| Crystal | Symmetry | Method | Result |
|---|---|---|---|
| Na1 Np1 Po2 | R-3m | r²SCAN+rVV10 | m_e* (DOS) 0.69 m_0; effective density of states in the conduction band at room temperature 1.4e+19 per cm³; E(next same-spin CB) − E(lowest CB) 0.36 eV; separation between E_c↑ and E_c↓ 0.58 eV; effective mass of holes 0.37 m_0; valence band DOS mass 0.57 m_0 |
| Cl6 Fr2 K1 La1 | Fm-3m | r²SCAN+rVV10 | m_e* (DOS) 14 m_0; effective density of states in the conduction band at room temperature 1.3e+21 per cm³; energy of the next conduction band above the lowest one 0.00 eV; effective mass of holes 3.3 m_0; valence band DOS mass 12 m_0; N_v at room temperature 1e+21 per cm³ |
| Ba2 Ce1 Pa1 S6 | P2₁/c | r²SCAN+rVV10 | m_e* (DOS) 20 m_0; effective density of states in the conduction band at room temperature 2.2e+21 per cm³; E(next same-spin CB) − E(lowest CB) 0.00 eV; separation between E_c↑ and E_c↓ 0.01 eV; valence band DOS mass 23 m_0; N_v at room temperature 2.7e+21 per cm³ |
| Ac3 K4 Np1 S8 | R-3m | r²SCAN+rVV10 | m_e* (DOS) 0.37 m_0; effective density of states in the conduction band at room temperature 5.5e+18 per cm³; E(next same-spin CB) − E(lowest CB) 0.09 eV; separation between E_c↑ and E_c↓ 0.16 eV; effective mass of holes 4.6 m_0; valence band DOS mass 5.1 m_0 |
| Na2MoO2F4·H2O | P212121 | r²SCAN+rVV10 | m_e* (DOS) 25 m_0; effective density of states in the conduction band at room temperature 3.1e+21 per cm³; energy of the next conduction band above the lowest one 0.00 eV; effective mass of holes 19 m_0; in-plane hole mass 15 m_0; valence band DOS mass 14 m_0 |
| Cs2 Gd1 Na1 P2 | Ibam | r²SCAN+rVV10 | m_e* (DOS) 0.36 m_0; effective density of states in the conduction band at room temperature 5.5e+18 per cm³; E(next same-spin CB) − E(lowest CB) 0.23 eV; separation between E_c↑ and E_c↓ 0.21 eV; effective mass of holes 1.1 m_0; valence band DOS mass 1.2 m_0 |
| N3 Tm1 Y2 | P-3m1 | r²SCAN | m_e* (DOS) 0.63 m_0; effective density of states in the conduction band at room temperature 1.3e+19 per cm³; energy of the next conduction band above the lowest one 3.34 eV; effective mass of holes 0.50 m_0; valence band DOS mass 1.2 m_0; N_v at room temperature 3.4e+19 per cm³ |
| Ag1 Br5 K1 Pu1 | C2/c | r²SCAN+rVV10 | m_e* (DOS) 10 m_0; effective density of states in the conduction band at room temperature 7.9e+20 per cm³; E(next same-spin CB) − E(lowest CB) 0.00 eV; separation between E_c↑ and E_c↓ 1.66 eV; valence band DOS mass 20 m_0; N_v at room temperature 2.2e+21 per cm³ |
| Br8 Cs1 Cu1 Fe2 | C2/m | r²SCAN+U+rVV10 | m_e* (DOS) 6.1 m_0; effective density of states in the conduction band at room temperature 3.8e+20 per cm³; E(next same-spin CB) − E(lowest CB) 0.03 eV; effective mass of holes 15 m_0; valence band DOS mass 9.9 m_0; N_v at room temperature 7.8e+20 per cm³ |
| Cl3 Cs1 | Pnma | r²SCAN+rVV10 | m_e* (DOS) 17 m_0; effective density of states in the conduction band at room temperature 1.8e+21 per cm³; energy of the next conduction band above the lowest one 0.00 eV; effective mass of holes 3.2 m_0; valence band DOS mass 4.9 m_0; N_v at room temperature 2.7e+20 per cm³ |
| Co1 Ir1 Li2 Si2 Ti2 | P-4m2 | r²SCAN | m_e* (DOS) 3.1 m_0; effective density of states in the conduction band at room temperature 1.4e+20 per cm³; energy of the next conduction band above the lowest one 0.00 eV; effective mass of holes 1.8 m_0; valence band DOS mass 3.3 m_0; N_v at room temperature 1.5e+20 per cm³ |
| C₁₆H₂₀MnN₈O₆ | P-1 | r²SCAN+rVV10 | m_e* (DOS) 4.2 m_0; effective density of states in the conduction band at room temperature 2.2e+20 per cm³; E(next same-spin CB) − E(lowest CB) 0.29 eV; separation between E_c↑ and E_c↓ 0.02 eV; effective mass of holes 31 m_0; valence band DOS mass 10 m_0 |
| C₁₁H₈Br₃HgN₃O | C2/m | r²SCAN+rVV10 | m_e* (DOS) 3.4 m_0; effective density of states in the conduction band at room temperature 1.6e+20 per cm³; energy of the next conduction band above the lowest one 0.01 eV; effective mass of holes 6.2 m_0; valence band DOS mass 7.0 m_0; N_v at room temperature 4.7e+20 per cm³ |
| O4 Rb4 Th1 | C2/m | r²SCAN | m_e* (DOS) 0.69 m_0; effective density of states in the conduction band at room temperature 1.4e+19 per cm³; energy of the next conduction band above the lowest one 2.55 eV; effective mass of holes 4.0 m_0; valence band DOS mass 5.8 m_0; N_v at room temperature 3.5e+20 per cm³ |
| Gd6 O12 Te1 | R-3 | r²SCAN | m_e* (DOS) 0.86 m_0; effective density of states in the conduction band at room temperature 2e+19 per cm³; E(next same-spin CB) − E(lowest CB) 1.28 eV; effective mass of holes 5.4 m_0; valence band DOS mass 15 m_0; N_v at room temperature 1.4e+21 per cm³ |
| O5 P1 W1 | P2₁2₁2₁ | r²SCAN+U | m_e* (DOS) 3.8 m_0; effective density of states in the conduction band at room temperature 1.8e+20 per cm³; E(next same-spin CB) − E(lowest CB) 0.00 eV; separation between E_c↑ and E_c↓ 0.63 eV; effective mass of holes 1.6 m_0; valence band DOS mass 4.5 m_0 |
| Cs2OsH7 | C2/c | r²SCAN | m_e* (DOS) 10 m_0; effective density of states in the conduction band at room temperature 8.1e+20 per cm³; E(next same-spin CB) − E(lowest CB) 0.00 eV; effective mass of holes 33 m_0; valence band DOS mass 13 m_0; N_v at room temperature 1.2e+21 per cm³ |
| Cl8 Na6 Pd1 | Fm-3m | r²SCAN | m_e* (DOS) 3.7 m_0; effective density of states in the conduction band at room temperature 1.8e+20 per cm³; E(next same-spin CB) − E(lowest CB) 0.05 eV; effective mass of holes 3.8 m_0; valence band DOS mass 4.3 m_0; N_v at room temperature 2.2e+20 per cm³ |
| Ho1 N2 Tb1 | R-3m | r²SCAN | m_e* (DOS) 0.54 m_0; effective density of states in the conduction band at room temperature 1e+19 per cm³; effective mass of holes 0.46 m_0; valence band DOS mass 1.1 m_0; N_v at room temperature 3e+19 per cm³; energy offset between the first and second valence bands 0.00 eV |
| Zn2Cr3O8 | P63mc | r²SCAN+U | m_e* (DOS) 7.3 m_0; effective density of states in the conduction band at room temperature 4.9e+20 per cm³; E(next same-spin CB) − E(lowest CB) 0.00 eV; separation between E_c↑ and E_c↓ 2.01 eV; effective mass of holes 5.1 m_0; valence band DOS mass 9.3 m_0 |
| Cl1 Cu1 O2 Pb1 | Cmcm | r²SCAN | m_e* (DOS) 11 m_0; effective density of states in the conduction band at room temperature 8.7e+20 per cm³; energy of the next conduction band above the lowest one 0.00 eV; effective mass of holes 1.3 m_0; valence band DOS mass 3.6 m_0; N_v at room temperature 1.7e+20 per cm³ |
| As2 Lu1 Na1 O7 | C2 | r²SCAN | m_e* (DOS) 0.48 m_0; effective density of states in the conduction band at room temperature 8.3e+18 per cm³; energy of the next conduction band above the lowest one 2.56 eV; effective mass of holes 5.5 m_0; valence band DOS mass 7.2 m_0; N_v at room temperature 4.8e+20 per cm³ |
| Gd3 O10 U2 | Cm | r²SCAN+U | m_e* (DOS) 4.9 m_0; effective density of states in the conduction band at room temperature 2.7e+20 per cm³; E(next same-spin CB) − E(lowest CB) 0.06 eV; separation between E_c↑ and E_c↓ 0.23 eV; effective mass of holes 21 m_0; valence band DOS mass 14 m_0 |
| Cu2 Eu1 Nb1 O8 Sr2 | I4/mcm | r²SCAN | m_e* (DOS) 12 m_0; effective density of states in the conduction band at room temperature 1.1e+21 per cm³; E(next same-spin CB) − E(lowest CB) 0.00 eV; separation between E_c↑ and E_c↓ 0.34 eV; effective mass of holes 0.81 m_0; valence band DOS mass 3.6 m_0 |